Simulation summary

- sublimation Ga2(C7H17N2O)2(Me)4(s) → Ga2(C7H17N2O)2(Me)4(g) (C7H17N2O has SMILES CN(C)CC([O-])CN(C)C), molecular crystal, space group P-1, 1 formula unit per primitive cell, hypothetical packing copied from the In analogue, an ordered model of a disordered crystal: rev-vdW-DF2 (remark: this method missed its lab check on differences between like compounds; probably too high, as the crystal has no thermal expansion or disorder) entropy of sublimation at 298 K and 1 bar 238 J/(mol K)